First-principles data

When rhombohedral LaNi2Pt (space group R-3m, no. 166) is calculated with DFT-r2SCAN, the absorption of a small sphere in water (400 to 700 nm) is 17 μm²/μm³ and the absorption of a small sphere in water (700 to 1350 nm) is 4.5 μm²/μm³.
We ran DFT-r2SCAN on tetragonal TiRuGa (space group I4mm, no. 107) and found that its quadrupole coupling size (Ru) is 91.4 MHz, its highest NQR line (Ru) is 27.4 MHz, its field gradient Vzz (Ga) is -4.10 ×10²¹ V/m², its field gradient's asymmetry (Ga) is 0.00, its quadrupole coupling size (Ga) is 17.0 MHz and its highest NQR line (Ga) is 8.48 MHz.
When trigonal ZnScNpO6 (space group P-31c, no. 163) is calculated with DFT-r2SCAN, the volume is 12 Å³ per atom.
We ran r2SCAN+rVV10 on orthorhombic Rb2NiPt2S4 (space group Fmmm, no. 69) and found that its electrons per atom (filled shells, Rb 4p) is 6.0, its band centre from the valence band top (filled shells, Rb 4p) is -11.56 eV, its electrons per atom (filled shells, Ni 3d) is 8.7, its band centre from the valence band top (filled shells, Ni 3d) is -1.55 eV, its electrons per atom (filled shells, Pt 5d) is 8.7 and its band centre from the valence band top (filled shells, Pt 5d) is -3.10 eV.